First-principles data

1. Ba3Nb2CrO9 [P-3m1]: r2SCAN meta-GGA ρ 6.610 g/cc, mean nearest-neighbor separation 2.180 Å, lattice parameter a 5.727 Å, c-axis length 7.021 Å, mean nearest-neighbour (NN) distance of niobium for a coordination number of 6 2.027 Å
2. YMnGe, thin (001)-oriented layer, thickness: approx. 14 Å, indexing: ordered cell, substitution: La for outermost Y: HSE06 hybrid DFT magnetic moment 1.18 μ_B/atom
3. Li₅CuO₄, thin (100)-oriented layer, thickness: approx. 10 Å, indexing: ordered cell, substitution: Na for outermost Li: PBEsol+DMFT largest screened d-shell local moment in the paramagnetic phase 0.016 μB, maximum equal-time d-shell moment 0.804 μB
4. tetragonal TiFe₂Al₅ [I4/mmm], (100) face, film thickness 5.9 Å: EAM (force field) surface energy σ 1.18 J/m^2
5. Ga3Al2BAs6 [P1], Ge substituting for Al (site 1 of 2), 1 in 4: PET-MAD-S 1.6+D3(BJ) (machine-learned potential) ΔE_sub 1.27 eV
6. tetragonal Ca₃Ir₄Si₄ [I-42m], Ag_Ir, 1 in every 12 substituted: HSE06 hybrid DFT ΔE_sub 1.89 eV
7. tetragonal YbPb [P4/mmm], (101) face, film thickness 5.5 Å: r2SCAN meta-GGA film thickness (nucleus to nucleus) 2.808 Å
8. tetragonal MgPt₂Ni [P4/mmm]: r2SCAN meta-GGA lattice parameter a 3.939 Å, c-axis length 3.641 Å
9. LaPt3Al2 [Cmcm], (110) surface, 12.7 Å film: rev-vdW-DF2 work function 3.87 eV
10. Ca3Pt8In [R3m], Sn substituting for In, 1 in 4: BEEF-vdW (remark: doubtful: it includes the strain energy of another functional's geometry) ΔE_sub 0.35 eV
11. MgHfPtZn [F-43m], Al substituting for Pt, 25% Al: r2SCAN meta-GGA lattice parameter a 6.502 Å, average nearest-neighbor distance at the 8-coordinate dopant site 2.862 Å, ΔV/V (per-atom volumes) 1.834 %
12. rhombohedral Mg₄PtSn [R-3m]: r2SCAN meta-GGA lattice parameter a 4.591 Å, c-axis length 22.65 Å
13. trigonal IrCoPbO₆ [P312], Pbᵢ⁰, 27-atom supercell: rMS-RPBEl mean density of states in a window of roughly ±0.4 eV centred on E_F 0.434 states/eV per atom
14. NiV2O6 [Amm2]: DFT-LDA maximum local spin moment 1.520 μB
15. beta-SeO₂ [Pmc2₁], Fe_Se (site 1 of 2), 12.5% Fe doping: LDA+U total spin magnetic moment of the cell 4.002 μB, maximum local spin moment 3.701 μB
16. BaBiS2F [P4/nmm]: PET-MAD-S 1.6+D3(BJ) (machine-learned potential) formation energy per atom -2.07 eV/atom
17. trigonal Sc₂C [P-3m1], Ag_Sc, 25% Ag doping: DFT-LDA mean density of states in a window of roughly ±0.4 eV centred on E_F 0.760 states/eV per atom
18. tetragonal MnSn₄Te₅ [I4], Cuᵢ⁰, pure-element reservoirs, 30-atom supercell: TM (remark: not the ground state; doubtful: it includes the strain energy of another functional's geometry) E_form 1.16 eV
19. BaCu2Ga5 [Immm], (010) surface, 14.2 Å film: DFT (PBEsol) mean density of states in a window of roughly ±0.2 eV centred on E_F 0.300 states/eV per atom
20. tetragonal HfCuGe₂ [P4/nmm], (101) face, film thickness 10.4 Å: PET-OMat-S (machine-learned potential) surface energy σ 1.41 J/m^2
21. Cd6Zn2SSe7 [P3m1], neutral Cd vacancy (site 4 of 6), 48-atom cell: r2SCAN meta-GGA calculated HOMO-LUMO gap 0.000 eV
22. tetragonal BaCuCrAs₂ [I-4m2]: DFT (PBEsol) single-crystal elastic constant C13 50.66 GPa, single-crystal elastic constant C33 79.45 GPa, single-crystal elastic constant C44 38.31 GPa, maximum local spin moment 2.764 μB, ν_H 0.286, longitudinal wave speed c_L in a polycrystal 4.036 km s⁻¹
23. tetragonal Ca₅ZnIn₄ [P4/mmm]: r2SCAN meta-GGA formation energy per atom -0.50 eV/atom
24. orthorhombic Pd₅Au₂Cu [Pbam], Va_Pd⁰ (site 3 of 3), 32-atom supercell: WC mean density of states in a window of roughly ±0.4 eV centred on E_F 1.134 states/eV per atom
25. tetragonal CeMnSi [P4/nmm], Mn_Si⁰, 24-atom supercell: DFT (PBEsol) average nearest-neighbor outward relaxation at the defect site -0.099 Å, largest displacement magnitude among host-lattice atoms 0.127 Å
26. monoclinic Pt₃SSe₃Te₂ [Cm], Va_Pt⁰ (next to 5 Se and 1 Te), 27-atom supercell: HISS (remark: doubtful: the average over energy may be far from the value at the Fermi level itself, and can even change the other way) mean density of states in a window of roughly ±0.4 eV centred on E_F 0.096 states/eV per atom
27. LiYS2 [I41/amd], neutral Li interstitial, 32-atom cell, from the pure elements: r2SCAN meta-GGA E_form 0.29 eV
28. orthorhombic ZnBiInS₄ [Imma], Va_S⁰ (next to 1 Bi, 2 In and 1 Zn), pure-element reservoirs, 28-atom supercell: PET-OMat-S (machine-learned potential) E_form 1.44 eV
29. orthorhombic InAlBP₃ [Pmn2₁], (100) face, film thickness 11.1 Å: HSE06 hybrid DFT electron affinity (EA) 4.03 eV
30. tetragonal AlHfNbO₆ [P4₂nm], Va_Nb⁰, 36-atom supercell: DFT (PBEsol) total spin magnetic moment of the cell 4.946 μB, maximum local spin moment 0.890 μB
31. MoP [P3m1], Re substituting for Mo, 1 in 18: HSE06 hybrid DFT mean density of states in a window of roughly ±0.4 eV centred on E_F 0.300 states/eV per atom
32. orthorhombic Ni₃AgCu₄ [Pmm2]: DFT-LDA mean density of states in a window of roughly ±0.4 eV centred on E_F 1.007 states/eV per atom, maximum local spin moment 0.000 μB, spin polarization around the Fermi energy -11.78 %